DFT results

Task: estimate the PET-MAD-S 1.6 (machine-learned potential) result for ZrRh₆Au₂ (Immm).
Answer: Voigt–Reuss–Hill shear modulus 83.31 GPa, Hill Young's modulus E_H 219.8 GPa, polycrystalline Poisson's ratio ν (Hill average) 0.319, longitudinal acoustic velocity (polycrystalline average) 4.843 km/s, v_t (polycrystal) 2.495 km/s and Debye temperature (elastic) 335.8 K

Q: What does PET-OMat-S (machine-learned potential) give for La2AsSe (C2/c)?
A: The v_t (polycrystal) is 2.373 km/s and the Debye temperature (elastic) is 255.8 K.

Q: What does MACE-MPA-0 (machine-learned potential) give for Sc4Co2Cu (R-3m) (remark: without LO-TO splitting)?
A: The highest Γ-point phonon frequency is 199 1/cm.

Task: estimate the DFT-r2SCAN result for hexagonal close-packed titanium (-0.5% equibiaxial strain in (112̄0)).
Answer: density of states within about 0.2 eV of the Fermi energy 0.934 states/eV per atom, average Fermi velocity 2.988 10⁵ m/s, ΔE vs. the undeformed cell 0.898 meV per atom and mean biaxial stress (tension positive) -0.966 GPa

Q: What does SCAN give for a two-dimensional crystal of Hg₆TeS₃Se₂ (biaxial in-plane strain ε = +0.8%) (remark: doubtful)?
A: The ionisation energy is 5.4 eV.

Task: estimate the r2SCAN+rVV10 result for ruthenium(III) iodide (P3̄1m).
Answer: elastic stiffness coefficient c13 4.83 GPa, elastic stiffness coefficient c33 21.09 GPa, elastic stiffness coefficient c44 3.87 GPa, largest local magnetic moment (spin contribution) 0.630 Bohr magnetons and polycrystalline Poisson's ratio ν (Hill average) 0.268

Q: What does DFT (LDA) give for V₂Ga (Cmcm)?
A: The compression modulus is 188 GPa.

Q: What does BEEF-vdW give for BiInCl₆ (R3̄)?
A: The ΔH_f is -1.1 eV per atom.

Task: estimate the vdW-DF-cx result for Sn₃ZnS₄ (R3̄m).
Answer: density of states within about 0.2 eV of the Fermi energy 0.075 states/eV per atom

Task: estimate the rVV10 result for HfTaNb₂S₈ (C2/m) (+2% equibiaxial strain in (100)).
Answer: density of states within about 0.4 eV of the Fermi energy 0.435 states/eV per atom, ΔE vs. the undeformed cell 8.807 meV per atom and mean biaxial stress (tension positive) 3.252 GPa

Task: estimate the r2SCAN+SOC result for B₂AsBi (R3m).
Answer: ΔH_f 0.5 eV per atom

Task: estimate the vdW-DF3-opt2 result for Rb₂LaReN₄ (I4̄) (pressure: 1 GPa).
Answer: theoretical lowest direct bandgap 1.900 eV